Within HSE06, As on N's site next to Fe on Ga's site in wurtzite GaN (space group P63mc) (charge 0, spin 5/2, about C3v symmetry, nucleus: Ga with 3 N at 1.93 to 1.94 Å and 1 As at 2.27 Å, 3.8 Å from the atom with the most spin, mean of 3 alike) is found to have a ⁶⁹Ga quadrupolar coupling constant C_Q of 5.46 MHz, an asymmetry parameter of the electric-field-gradient (EFG) tensor of 0.32, a ∫(ρ↑ − ρ↓) dV over the atom's Voronoi cell of 0.023 electrons, a local s-channel spin population (PAW-sphere projection) of 0.002 electrons, a p-orbital spin population in the atom's PAW sphere of 0.008 electrons and a d-orbital spin population in the atom's PAW sphere of 0.004 electrons.
Ta on Ga's site in beta-Ga2O3 (space group C2/m) (charge +1, spin 1/2, on the Ga site with 6 O at a mean 2.00 Å, about Cs symmetry, nucleus: Ga with 4 O at 1.82 to 1.89 Å, 3.49 Å from the atom with the most spin, mean of 2 alike) was studied in HSE06 (remark: sensitive to the k-mesh), where its ⁶⁹Ga quadrupolar coupling constant C_Q equals 19.3 MHz, its asymmetry parameter of the electric-field-gradient (EFG) tensor equals 0.45 and its ∫(ρ↑ − ρ↓) dV over the atom's Voronoi cell equals 0.001 electrons.